Calculated properties

Crystal, Space group, Method, Lowest q = 0 optical phonon frequency ν_opt (minus sign if imaginary) [cm-1]
PtFe₄, I4/mmm, PBEsol, 118.9